Calculated properties

Crystal, System, Method, Remark, Result
K at an Ru site in a-Ru37Ta37N26, mean over sites, RPBE on r2SCAN geometries, not checked against measurements; a learned potential made the glass; only 2 sites gave a value, substitution energy (against bulk K and bulk Ru) 4.79 eV
Nb in place of one Ti atom 2.2 Å below the Ti(0001) surface, -, BEEF-vdW on rescaled rev-vdW-DF2 geometries, "the same calculation in rev-vdW-DF2 missed its lab check on pure metals; magnetic, but relaxed without spin", "substitution energy (Nb taken from solid Nb, Ti returned to solid Ti) 0.33 eV"
ScSi(010) slab with one Zr atom substituted at the Si site 2.1 Å below its Sc-terminated surface, "axes c < a < b, Zr relaxes off the site", rev-vdW-DF2, this method missed its lab check on pure metals; a host atom moved far off its site, "substitution energy (Zr taken from solid Zr, Si returned to solid Si) 3.02 eV"
Ag at an Ru site in a-Ru50Zr50, mean over sites, RPBE on r2SCAN geometries, not checked against measurements; a learned potential made the glass, substitution energy (against bulk Ag and bulk Ru) 0.67 eV
Ta-for-N substitution at one site 0.8 Å below the N-terminated epsilon-TaN(10-11) surface, Ta relaxes off the site, r2SCAN+rVV10 on rescaled rev-vdW-DF2 geometries, the same calculation in rev-vdW-DF2 missed its lab check on pure metals, "substitution energy (Ta taken from solid Ta, N returned to gaseous NH3 minus 3/2 H2) 3.20 eV"
Si at an Ru site in a-Ru72B28, mean over sites, PBEsol on r2SCAN geometries, not checked against measurements; a learned potential made the glass, substitution energy (against bulk Si and bulk Ru) -1.00 eV
Co_Ru defect 4.6 Å below the Ru(10-10) surface, -, BEEF-vdW on rescaled rev-vdW-DF2 geometries, "the same calculation in rev-vdW-DF2 missed its lab check on pure metals; its moment differs between functionals, so its structure may too; a lower magnetic state may have been missed", "substitution energy (Co taken from ferromagnetic solid Co, Ru returned to solid Ru) 0.36 eV"
substitutional H at a lattice site 1.9 Å below the ferromagnetic Co(0001) surface, "H sits at the side of the vacancy, whose formation is included", RPBE on rescaled rev-vdW-DF2 geometries, the same calculation in rev-vdW-DF2 missed its lab check on pure metals, "substitution energy (H taken from gaseous ½ H2, Co returned to ferromagnetic solid Co) 1.88 eV; segregation energy (from the like site 4.0 Å deep, negative if this site is favored) 0.03 eV"